{"compound": "Fe2(SeO3)3", "space_group": "P1", "method": "r²SCAN+U+rVV10", "E_form [eV per atom]": -1.06, "measured": "Fe2(SeO3)3 (phase not stated): formation enthalpy -1706.2 kJ/mol (298 K)"}
{"compound": "K4BN2Cl", "space_group": "Pm", "system": "no spin", "method": "r²SCAN", "E_form [eV per atom]": -0.95}
{"compound": "Al2BMoO6", "space_group": "Pnma, no. 62", "method": "r²SCAN+U", "E_form [eV per atom]": -2.83}
{"compound": "O4SSr2W", "space_group": "P-1, no. 2", "method": "r²SCAN", "E_form [eV per atom]": -2.72}
{"compound": "FeS6Sc2Ta", "space_group": "I-4m2, no. 119", "method": "r²SCAN+rVV10", "E_form [eV per atom]": -1.52}
{"compound": "BiLaO4Zn", "space_group": "P2_12_12_1, no. 19", "method": "r²SCAN+rVV10", "E_form [eV per atom]": -2.26}
{"compound": "Au2BaNbS4", "space_group": "P2_1, no. 4", "method": "r²SCAN", "E_form [eV per atom]": -1.11}
{"compound": "Ge2O6SrV", "space_group": "C2/c, no. 15", "method": "r²SCAN+U", "E_form [eV per atom]": -2.34}
{"compound": "C3IrZn4", "space_group": "P-3m1, no. 164", "method": "r²SCAN", "E_form [eV per atom]": -0.07}
{"compound": "AgAsInO5", "space_group": "P2_1/m, no. 11", "method": "r²SCAN+rVV10", "E_form [eV per atom]": -1.23}
{"compound": "ordered Ge0.25Si0.75", "space_group": "Pmma, no. 51", "method": "r²SCAN", "E_form [eV per atom]": 0.01}
{"compound": "N2ZnZr", "space_group": "Pna2_1, no. 33", "method": "r²SCAN", "E_form [eV per atom]": -1.06}
{"compound": "Al3CuMn2", "space_group": "P-3m1, no. 164", "system": "no spin", "method": "r²SCAN", "E_form [eV per atom]": 0.00}
{"compound": "ReSc2", "space_group": "Fd-3m, no. 227", "method": "r²SCAN", "E_form [eV per atom]": 0.01}
{"compound": "CrGeTe3", "space_group": "R-3, no. 148", "method": "r²SCAN+rVV10", "E_form [eV per atom]": -0.30}
{"compound": "AlBHfO5", "space_group": "P2_1/c, no. 14", "method": "r²SCAN", "E_form [eV per atom]": -3.09}
{"compound": "Ga3GeV4", "space_group": "P4/mmm, no. 123", "method": "GGA-PBEsol", "E_form [eV per atom]": -0.18}
{"compound": "Co2Ga3", "space_group": "I4/mmm, no. 139", "method": "r²SCAN", "E_form [eV per atom]": -0.13}
{"compound": "S5SnVY", "space_group": "P2_1, no. 4", "method": "r²SCAN+rVV10", "E_form [eV per atom]": -1.25}
{"compound": "BrClF8K2Rb4Se2Zr2", "space_group": "P4mm, no. 99", "method": "r²SCAN", "E_form [eV per atom]": -2.93}
{"compound": "W2FeB6", "space_group": "P63/mmc", "method": "r²SCAN", "E_form [eV per atom]": -0.24}
{"compound": "Sb2Se6V", "space_group": "P-31m, no. 162", "method": "r²SCAN+rVV10", "E_form [eV per atom]": -0.45}
{"compound": "As2Au5Ti2", "space_group": "P-1, no. 2", "method": "r²SCAN+rVV10", "E_form [eV per atom]": -0.42}
{"compound": "ZrGaSi2", "space_group": "P-1", "method": "r²SCAN", "E_form [eV per atom]": -0.45}